Calculated properties

alpha-quartz SiO2 (P3221), vanadium (V, which isn't a vacancy) on Si's site by G₀W₀@r2SCAN + r2SCAN relaxation energies (remark: less sure for a partly filled d or f shell; the host's gap may be too narrow; not converged with the cell's size; not checked against measurements) → (+1/0) level relative to the valence band maximum 4.05 eV
Al adsorbed on free-standing monolayer 1T-HfS₂ by rev-vdW-DF2 (remark: such values missed their lab check) → (+2/+1) level relative to the valence band maximum 0.07 eV, (+2/+1) level's depth below the conduction band minimum 1.15 eV, defect level ε(+2/+1) with respect to the vacuum level -6.45 eV
cross-layer Mo_SeV_Se complex in suspended monolayer 2H-MoSe₂ by HSE06 hybrid DFT (remark: the defect holds the carrier little better than the perfect sheet does; such values missed their lab check) → (-1/-2) level relative to the valence band maximum 2.28 eV, (-1/-2) level's depth below the conduction band minimum -0.30 eV, defect level ε(-1/-2) with respect to the vacuum level -3.45 eV
Na adsorbed on free-standing monolayer 1T-PtSe₂ by r2SCAN+rVV10 with spin–orbit coupling (remark: depends on the cell's size; such values missed their lab check) → (+1/0) level relative to the valence band maximum 0.93 eV, (+1/0) level's depth below the conduction band minimum 0.46 eV, defect level ε(+1/0) with respect to the vacuum level -4.82 eV, (0/-1) level relative to the valence band maximum 1.67 eV, (0/-1) level's depth below the conduction band minimum -0.27 eV, defect level ε(0/-1) with respect to the vacuum level -4.09 eV
normal spinel MgAl₂O₄, Cu interstitial by r2SCAN with HSE06 band edges (remark: a lower state may be missing; less sure for a partly filled d or f shell; the host's gap may be too narrow) → (+2/+1) level relative to the valence band maximum 2.38 eV, (+2/+1) level's depth below the conduction band minimum 4.81 eV
ZrO2 (P42/nmc), Mo on Zr's site by HSE06 hybrid DFT (remark: less sure for a partly filled d or f shell; the host's gap may be too narrow) → (-1/-2) level relative to the valence band maximum 5.26 eV, (-1/-2) level's depth below the conduction band minimum 0.48 eV
periclase (MgO), C on the Mg site by r2SCAN with HSE06 band edges (remark: the host's gap may be too narrow) → (+2/+1) level relative to the valence band maximum 2.86 eV, (+2/+1) level's depth below the conduction band minimum 3.68 eV, (+1/0) level relative to the valence band maximum 3.85 eV, (+1/0) level's depth below the conduction band minimum 2.69 eV, (0/-2) level relative to the valence band maximum 4.80 eV, (0/-2) level's depth below the conduction band minimum 1.74 eV
monoclinic HfO₂ (P2₁/c), N interstitial, ground-state structure at each charge state q by HSE06 hybrid DFT (remark: not checked against measurements) → (+3/+2) level relative to the valence band maximum 0.94 eV, ∂(ε(+3/+2) − E_VBM)/∂P -21 meV/GPa, shift per unit pressure of the (+3/+2) trap depth measured from the conduction band edge, EC − ET 21 meV/GPa